First-principles data

[r2SCAN] CuGaS2 in No. 31: nearest-neighbour Ga–S distance = 2.19 angstrom, nearest-neighbour Cu–S distance = 2.27 angstrom
[HSE06+SOC] Ba3CaPdO6 in No. 167, holes: S (600 K, doping 1e+18 cm⁻³) = 718 μV K⁻¹, S (600 K, doping 1e+19 cm⁻³) = 520 μV K⁻¹, S (600 K, doping 1e+20 cm⁻³) = 324 μV K⁻¹, S (600 K, doping 1e+21 cm⁻³) = 146 μV K⁻¹
[r2SCAN] BeZnSi2P4 in I-4, at 300 K: frequency at which the normalised accumulated lattice thermal conductivity for 100 nm crystallites reaches 50% = 103 cm-1, frequency at which the normalised accumulated lattice thermal conductivity for 100 nm crystallites reaches 90% = 246 cm-1
[r2SCAN] ZrPO4 in No. 8, for T = 600 K: force from third-order IFCs as % of that from second-order IFCs at classical thermal displacements = 18, 100 × τ_4ph⁻¹/τ_total⁻¹ for heat-carrying modes = 26, percentage of κ_lat carried by phonon coherences = 18
[r2SCAN and r2SCAN+rVV10] GaS in No. 160 (remark: signs depend on the cell's orientation): electro-optic coefficient r22 = -1.85 pm/V, electro-optic coefficient r33 = 0.33 pm/V, electro-optic coefficient r51 = 0.13 pm/V, electro-optic coefficient r13 = 0.10 pm/V
[r2SCAN+rVV10] SrAl2Cl8 in No. 13: Sr phonon band center = 104 cm-1, Al phonon band center = 367 cm-1, Cl phonon band center = 171 cm-1
[r2SCAN+U] double perovskite La2MnTiO6: E_form = -3.39 eV/atom
[r2SCAN+SOC] Ba5Bi2OSe in No. 123, holes (remark: The undoped crystal's own electrons and holes change the coefficient by 10 μV/K or more up to 10¹⁸ per cm³ at 600 K and up to 10¹⁹ at 900 K, and the second set's often at heavier doping and lower temperature too. Those values hang on the gap, and on giving electrons and holes the same relaxation time. r2SCAN usually makes a gap too narrow. HSE06 gives these bands a gap of 0.44 eV): S (300 K, doping 1e+18 cm⁻³) = 323 μV K⁻¹, S (300 K, doping 1e+19 cm⁻³) = 148 μV K⁻¹, S (300 K, doping 1e+20 cm⁻³) = 29 μV K⁻¹
[HSE06+SOC] CaBiO3 in No. 146: undoped conductivity σ along lattice vector a divided by scattering time τ at 900 K = 0.00062 ×10¹⁸ per Ω m s, intrinsic electrical conductivity in the c direction divided by the relaxation time at 900 K = 0.00077 ×10¹⁸ per Ω m s
[r2SCAN+U] Na2NiO2 in No. 36, for T = 600 K: frequency ω at which the normalized cumulative κL reaches 50% = 117 cm-1, frequency ω at which the normalized cumulative κL reaches 90% = 300 cm-1
[r2SCAN] AuScS2 in No. 166, for T = 300 K: a-axis κph within one 100 nm crystallite = 4.5 W/mK, single-grain lattice thermal conductivity κl (b axis, 100 nm grain) = 4.5 W/mK, lattice thermal conductivity κL of an individual 100 nm crystallite along the c axis = 6.0 W/mK
[r2SCAN+SOC] Ba3TiS5 in No. 140, holes: max. power factor/τ (Seebeck magnitude ≥ 100 μV/K, T = 300 K) = 9.5 ×10¹⁰ W/(m K² s)
[r2SCAN and r2SCAN+rVV10] BaAu2GeSeS3 in P1 (remark: signs depend on the cell's orientation): linear electrooptic coefficient r31 (electronic only) = -2.02 pm/V, linear electrooptic coefficient r21 (electronic only) = 1.54 pm/V, linear electrooptic coefficient r53 (electronic only) = -1.71 pm/V, linear electrooptic coefficient r62 (electronic only) = 1.29 pm/V, linear electrooptic coefficient r12 (electronic only) = 0.45 pm/V, linear electrooptic coefficient r33 (electronic only) = 0.42 pm/V
[r2SCAN+U] ZnNi9O10 in No. 2, for T = 600 K: frequency at which the normalised accumulated lattice thermal conductivity for 100 nm crystallites reaches 50% = 113 cm-1, frequency at which the normalised accumulated lattice thermal conductivity for 100 nm crystallites reaches 90% = 282 cm-1
[r2SCAN+SOC] scheelite-type AgTcO4 in I41/a, electrons: S (300 K, doping 1e+18 cm⁻³) = -586 μV K⁻¹, S (300 K, doping 1e+19 cm⁻³) = -389 μV K⁻¹, S (300 K, doping 1e+20 cm⁻³) = -202 μV K⁻¹, S (300 K, doping 1e+21 cm⁻³) = -55 μV K⁻¹
[r2SCAN+rVV10] Ba2La2Se5 in No. 64: mean Ba on-site force constant = 73 N/m, mean La on-site force constant = 100 N/m, mean Se on-site force constant = 78 N/m
[r2SCAN+SOC] BaZrO3 in No. 167, conduction electrons: S (300 K, doping 1e+18 cm⁻³) = -523 μV K⁻¹, S (300 K, doping 1e+19 cm⁻³) = -328 μV K⁻¹, S (300 K, doping 1e+20 cm⁻³) = -157 μV K⁻¹, S (300 K, doping 1e+21 cm⁻³) = -51 μV K⁻¹
[r2SCAN] Ca2MgMoO6 in No. 12: frequency of the strongest IR mode = 321 cm-1, integrated molar absorption coefficient of the strongest IR band = 1532 km/mol, summed IR intensity ΣI_IR = 11327 km/mol, highest longitudinal-optic (LO) polar mode frequency = 796 cm-1
[HSE06+SOC] Zn(NH3)CO3 in No. 33, holes: S (300 K, doping 1e+18 cm⁻³) = 700 μV K⁻¹, S (300 K, doping 1e+19 cm⁻³) = 502 μV K⁻¹, S (300 K, doping 1e+20 cm⁻³) = 308 μV K⁻¹, S (300 K, doping 1e+21 cm⁻³) = 144 μV K⁻¹
[HSE06+SOC] AgSbTe2 in No. 166, holes: highest power factor normalised by the relaxation time at 300 K = 29 ×10¹⁰ W/(m K² s), highest power factor normalised by the relaxation time at 600 K = 70 ×10¹⁰ W/(m K² s), highest power factor normalised by the relaxation time at 900 K = 92 ×10¹⁰ W/(m K² s)
[r2SCAN+SOC] 2H-SnS2 in No. 164: intrinsic Seebeck coefficient at 900 K = -506 μV K⁻¹
[r2SCAN+rVV10] Mn2SnS6 in No. 12, for T = 600 K: median phonon group velocity (heat-carrying modes, minimum-κ direction) = 1.5 km s⁻¹, median lifetime of heat-carrying phonons along the direction of lowest thermal conductivity = 29 ps
[HSE06+SOC] Cu3TaTe2Se2 in No. 35: intrinsic carrier concentration at 900 K = 2.2e+15 cm⁻³
[r2SCAN] wurtzstannite Cu2ZnSiSe4: implicit (volume expansion) part of the temperature derivative of the energy gap at 300 K = -0.12 meV/K, lattice expansion contribution to the zero-point renormalization of the band gap = -22 meV, thermal expansion (TE) correction to the static-lattice bandgap at 300 K = -44 meV